Computed values

AlSb (P63/mmc) / rMS-RPBEl / mean density of states in a window of roughly ±0.2 eV centred on EF: 0.361 states/eV per atom / mean magnitude of the group velocity on the Fermi surface: 8.115 10⁵ m/s
rock salt ZrC, -3% biaxial strain in the (110) plane / MS2 / mean density of states in a window of roughly ±0.2 eV centred on EF: 0.138 states/eV per atom / energy difference ΔE with respect to the unstrained lattice: 40.63 meV per atom / avg. in-plane stress (+ = tension): -17.21 GPa